Computed values

## hcp Y in P63/mmc, (10-10) surface, 15.6 Å film
rVV10 results
computed band gap: 0.00 eV
experimental value: bulk Y (α, P63/mmc): band gap = 0 eV (a metal, no gap)

## CdZnO₂, (112̄0) surface slab, film thickness ~8 Å, plane indexed on the ordered lattice, Mg replacing the outermost Cd atoms
GGA-PBEsol results
computed band gap: 1.15 eV

## MgNi4S6 in R-3, (0001) surface, 10.7 Å film
GGA-PBEsol results
computed band gap: 0.00 eV

## Cd₄SSe₃ in Cm, no. 8
HSE06@PBE results
computed band gap: 1.39 eV